DFT results

crystal & symmetry & system & theory & formation energy [eV] \\
\hline
LaSc$_{2}$O$_{4}$ & Cmcm, orthorhombic & neutral V$_{\mathrm{O}}$, O-rich limit & r2SCAN & 6.71 \\
K$_{7}$Ga$_{9}$S$_{16}$ & P1, triclinic & neutral V$_{\mathrm{Ga}}$, Ga-rich limit & r2SCAN+rVV10 & 0.50 \\
RuIrSbTeS$_{2}$ & P2$_{1}$, monoclinic & neutral V$_{\mathrm{Te}}$, Te-rich limit & r2SCAN+rVV10 & 4.27 \\
K$_{6}$Ir$_{2}$O$_{9}$ & P2$_{1}$/c, monoclinic & neutral V$_{\mathrm{O}}$, O-rich limit & r2SCAN & 1.15 \\
MnC4O5N & C2/c & neutral O vacancy, O-rich & r2SCAN+rVV10 & 3.42 \\
CsLu$_{2}$CuTeSe$_{3}$ & Cmc2$_{1}$, orthorhombic & neutral V$_{\mathrm{Te}}$, Te-rich limit & r2SCAN+rVV10 & 3.00 \\
delafossite cuprous aluminate & R-3m, rhombohedral & neutral V$_{\mathrm{O}}$, O-rich limit & r2SCAN & 6.12 \\
CaLa$_{2}$Co$_{2}$Si$_{3}$O$_{12}$ & I4$_{1}$/acd, tetragonal & neutral V$_{\mathrm{O}}$, O-rich limit & r2SCAN+U & 6.22 \\
MnCdSiO₅ & C2/c & neutral vacant O site, O-rich & r2SCAN & 2.54 \\
CuIn$_{3}$Se$_{5}$ & P1, triclinic & neutral V$_{\mathrm{Cu}}$, Cu-rich limit & r2SCAN+rVV10 & 0.84 \\
CdTeO4 & Pbcn & neutral O vacancy, O-rich & r2SCAN & 1.77 \\
Zr$_{4}$MnBi$_{2}$ & I4/mcm, tetragonal & neutral V$_{\mathrm{Zr}}$, Zr-rich limit & r2SCAN & 2.41 \\
WAs2O7 & P1 & neutral O vacancy, O-rich & r2SCAN+U & 0.83 \\
Hf2AlN MAX phase & P63/mmc & neutral Al vacancy, Al-rich & r2SCAN & 3.41 \\
perovskite barium zirconium sulfide & Pnma, orthorhombic & neutral V$_{\mathrm{S}}$, S-rich limit & r2SCAN+rVV10 & 3.27 \\
CrZr30TiO15N33 & P1 & neutral N vacancy, N-rich & r2SCAN & 0.32 \\
Cu$_{3}$MnS$_{4}$ & P-43m, cubic & neutral V$_{\mathrm{Cu}}$, Cu-rich limit & r2SCAN & 1.18 \\
Y$_{2}$Zn$_{4}$ThO$_{4}$S$_{5}$ & P-4m2, tetragonal & neutral V$_{\mathrm{O}}$, O-rich limit & r2SCAN & 6.78 \\
CeFeGe$_{2}$ & P-1, triclinic & neutral V$_{\mathrm{Fe}}$, Fe-rich limit & r2SCAN & 0.11 \\
LiIn$_{4}$Al$_{3}$As$_{6}$Te$_{2}$ & P-4m2, tetragonal & neutral V$_{\mathrm{Te}}$, Te-rich limit & r2SCAN+rVV10 & 3.12 \\
Ag$_{4}$PbMg$_{2}$SnS$_{8}$ & P-4, tetragonal & neutral V$_{\mathrm{Ag}}$, Ag-rich limit & r2SCAN+rVV10 & 1.16 \\
Y$_{2}$Si$_{4}$N$_{7}$ & P1, triclinic & neutral V$_{\mathrm{N}}$, N-rich limit & r2SCAN & 2.65 \\
ScHf$_{2}$NbCo$_{8}$ & R3m, rhombohedral & neutral V$_{\mathrm{Sc}}$, Sc-rich limit & r2SCAN & 2.03 \\
TiSi$_{2}$N$_{4}$ & R-3m, rhombohedral & neutral V$_{\mathrm{N}}$, N-rich limit & r2SCAN & 3.23 \\